Calculated properties

Q: What does r2SCAN+rVV10 give for a single Ru adatom at a close-packed step of Ag(100) (remark: this method missed its lab check on metal adatoms; the adatom is metastable, as it's lower once it enters or rearranges the surface)?
A: The adatom adsorption energy at the lower step edge, referenced to the isolated atom (negative if bound) is -3.495 eV.

Task: estimate the PBEsol result for a single Ni atom adsorbed at an A-type, square-microfaceted step of Ir(111) (remark: the same calculation in r2SCAN+rVV10 missed its lab check on metal adatoms; functionals disagree on its spin).
Answer: adatom adsorption energy at the lower step edge, referenced to the isolated atom (negative if bound) -5.747 eV